Calculated properties

BN (F-43m), vacancy of B, net spin 2 μB at charge -1 and 1 μB at charge -2 | HISS (remark: such values missed their lab check) | full width at half maximum of the emission band at 0 K for hole capture at charge -2: 0.52 eV
alpha-alumina (R-3c), Te(O), M_tot = 0 μ_B at q = +6, M_tot = 1 μ_B at q = +5 | HSE06 (remark: it has rearranged away from the named sites; the same atoms are lower as another defect; an unsure charge correction; such values missed their lab check) | 0 K emission peak width (FWHM) for capture of a CBM electron by the +6 charge state: 0.71 eV
alpha-quartz SiO2 (P3221), S on O's site next to Sn on Si's site, net spin 1 μB at charge +1 and 0 μB at charge 0 | HISS (remark: such values missed their lab check) | 0 K emission peak width (FWHM) for capture of a CBM electron by the +1 charge state: 0.57 eV | full width at half maximum of the emission band at 0 K for hole capture at charge 0: 0.55 eV
zincblende indium phosphide, In(P), M_tot = 2 μ_B at q = +2, M_tot = 3 μ_B at q = +1 | DD-r²SCAN (remark: the spin is unsure; such values missed their lab check) | 0 K emission peak width (FWHM) for capture of a CBM electron by the +2 charge state: 0.20 eV
hafnium silicate (HfSiO4) (I41/amd), Ni(Hf), M_tot = 3 μ_B at q = +1, M_tot = 2 μ_B at q = 0 | HSE06 (remark: such values missed their lab check) | 0 K emission peak width (FWHM) for capture of a CBM electron by the +1 charge state: 0.55 eV
rutile (titanium dioxide), Rh(Ti), M_tot = 1 μ_B at q = 0, M_tot = 0 μ_B at q = -1 | HISS (remark: depends on the cell's size; the host also self-traps holes; such values missed their lab check) | full width at half maximum of the emission band at 0 K for hole capture at charge -1: 0.54 eV
sinoite (disilicon dinitride oxide), P(Si), net spin moment: 1 μB for charge -2, 0 μB for charge -3, metastable defect configuration for charge -2 | DD-r²SCAN (remark: it has rearranged away from the named sites; one charge is never the lowest (negative U); such values missed their lab check) | full width at half maximum of the emission band at 0 K for hole capture at charge -3: 0.58 eV
wurtzite gallium nitride, F(N)-Ge(Ga) associate, M_tot = 1 μ_B at q = +2, M_tot = 0 μ_B at q = +1 | DD-r²SCAN (remark: one charge is never the lowest (negative U); the pair isn't bound at some charges; such values missed their lab check) | 0 K emission peak width (FWHM) for capture of a CBM electron by the +2 charge state: 0.46 eV | full width at half maximum of the emission band at 0 K for hole capture at charge +1: 0.46 eV
4H-SiC (P63mc), As on Si's site next to P on C's site, on the hexagonal site of C and the quasi-cubic site of Si, net spin 1 μB at charge +1 and 0 μB at charge 0 | HSE06 (remark: one charge is never the lowest (negative U); the same atoms are lower as another defect; such values missed their lab check) | full width at half maximum of the emission band at 0 K for hole capture at charge 0: 0.41 eV
wurtzite zinc oxide (P63mc), Ag(Zn)-Va(O) associate, M_tot = 1 μ_B at q = 0, M_tot = 0 μ_B at q = -1 | HISS (remark: one charge is never the lowest (negative U); such values missed their lab check) | full width at half maximum of the emission band at 0 K for hole capture at charge -1: 0.40 eV
MgO (Fm-3m), Co on Mg's site, net spin 3 μB at charge 0 and 2 μB at charge -1 | HISS (remark: such values missed their lab check) | full width at half maximum of the emission band at 0 K for hole capture at charge -1: 0.75 eV
zincblende zinc sulfide (F-43m), Au(Zn), M_tot = 1 μ_B at q = 0, M_tot = 0 μ_B at q = -1 | HSE06 (remark: such values missed their lab check) | 0 K emission peak width (FWHM) for capture of a CBM electron by the 0 charge state: 0.18 eV | full width at half maximum of the emission band at 0 K for hole capture at charge -1: 0.17 eV
β-gallium oxide (C2/m), F(O)-Va(Ga) associate, Ga site with 4 O neighbours at a mean 1.84 Å and O site with 3 Ga neighbours at a mean 1.91 Å, magnetic moment 2 μ_B at q = 0 and 1 μ_B at q = -1 | HSE06 (remark: such values missed their lab check) | 0 K emission peak width (FWHM) for capture of a CBM electron by the 0 charge state: 0.63 eV
zincblende aluminum arsenide, Al(As), M_tot = 1 μ_B at q = -1, M_tot = 0 μ_B at q = -2 | DD-r²SCAN (remark: such values missed their lab check) | 0 K emission peak width (FWHM) for capture of a CBM electron by the -1 charge state: 0.18 eV
rutile germanium dioxide, Co(Ge), M_tot = 1 μ_B at q = 0, M_tot = 0 μ_B at q = -1 | HSE06 (remark: such values missed their lab check) | 0 K emission peak width (FWHM) for capture of a CBM electron by the 0 charge state: 0.56 eV
zincblende gallium antimonide, O(Sb), M_tot = 0 μ_B at q = +1, M_tot = 1 μ_B at q = 0 | HISS (remark: one charge is never the lowest (negative U); such values missed their lab check) | 0 K emission peak width (FWHM) for capture of a CBM electron by the +1 charge state: 0.05 eV | full width at half maximum of the emission band at 0 K for hole capture at charge 0: 0.16 eV
baddeleyite-type hafnium oxide, W(Hf)-H(i) associate, M_tot = 1 μ_B at q = 0, M_tot = 2 μ_B at q = -1 | r2SCAN (remark: the host also self-traps holes; such values missed their lab check) | full width at half maximum of the emission band at 0 K for hole capture at charge -1: 0.51 eV
HZO (HfZrO4) (Pc), Ti(Hf), M_tot = 0 μ_B at q = 0, M_tot = 1 μ_B at q = -1 | HISS (remark: such values missed their lab check) | 0 K emission peak width (FWHM) for capture of a CBM electron by the 0 charge state: 0.62 eV
bixbyite indium oxide (Ia-3), Hg(In), at the In site with 6 O neighbors (average distance 2.19 Å), spin moment 1 μB in the 0 charge state and 0 μB in the -1 charge state | DD-r²SCAN (remark: the host also self-traps holes; such values missed their lab check) | full width at half maximum of the emission band at 0 K for hole capture at charge -1: 0.42 eV
zincblende gallium arsenide, Rh(Ga), M_tot = 0 μ_B at q = +2, M_tot = 1 μ_B at q = +1 | HISS (remark: one charge would lose its carrier to a band; such values missed their lab check) | 0 K emission peak width (FWHM) for capture of a CBM electron by the +2 charge state: 0.13 eV
diamond cubic Si (Fd-3m), Sn on Si's site next to interstitial Ni, net spin 1 μB at charge +1 and 0 μB at charge 0 | DD-r²SCAN (remark: the pair isn't bound at some charges; such values missed their lab check) | 0 K emission peak width (FWHM) for capture of a CBM electron by the +1 charge state: 0.08 eV